One impact of a neutral 25 eV Kr atom on F/Si(100) at a coverage of 13.5 atoms/nm² (starting from the clean p(2×2) buckled-dimer surface) (at normal incidence onto a 0 K slab, aimed 0.1 Å from the highest Si, flight line 1.30 Å from F (height 0.8 Å above the top) and 1.50 Å from F (height 0.6 Å above the top)) was studied in r2SCAN molecular dynamics (remark: the slab is thin for this impact; one trajectory, not a mean), where its greatest depth of the Kr (below the host's highest atom, negative above it) equals -1.08 Å.